formula; space group; method; atomic volume [Å3/atom]
SbS; P63/mmc; SCAN; 22.6